DFT results

wurtzite GaN, substitutional Sb impurity at the N site, charge +1, spin 1/2, about C1 symmetry, nucleus: Ga with 3 N at 1.91 to 1.94 Å and 1 Sb at 2.42 Å, 2.42 Å from the atom with the most spin by hybrid DFT (HSE06) (remark: the isotropic part lacks core polarization) → isotropic hyperfine parameter a(⁶⁹Ga) -34.7 MHz, ⁶⁹Ga anisotropic hyperfine parameter b (A∥ = a + 2b) 11.7 MHz